Within MACE-MPA-0 (machine-learned potential), the (010) surface of YZrPt2 in Amm2 (7.0 Å film) is found to have an E_surf of 1.3 J/m^2. A neutral C vacancy (site 2 of 2) in SnC in P63mc (32-atom cell, C-rich) was studied in PET-OMAD-S (machine-learned potential), where its formation enthalpy equals 0.0 eV. Within optB88-vdW, a neutral missing N atom (next to 2 Mo and 4 W) in WMoN2 in Pmc21, no. 26 (32-atom cell) is found to have an electronic DOS in a window of about ±0.4 eV centered on the Fermi energy of 0.399 states/eV per atom. CdAl2 in Immm, no. 71 was studied in PBEsol, where its cell parameter a equals 2.880 Å, its lattice parameter b equals 4.171 Å, its lattice parameter c equals 9.150 Å, its mass density equals 5.027 g/cm3, its mean nearest-neighbour distance equals 2.880 Å and its minimum atomic pair distance r_min equals 2.880 Å.